{"formula": "Nb2LiKO6", "sg": "R3, no. 146", "xc": "HISS", "remark": "doubtful: the cell and its end members may not have kept one structure", "excess enthalpy over a mechanical mixture of R3c LiNbO3 and R3c KNbO3 [meV atom⁻¹]": 53.23}